Computed values

## orthorhombic Pd2S3 (Pmmn, orthorhombic)
HSE06 results
calculated VBM–CBM gap: 0.76 eV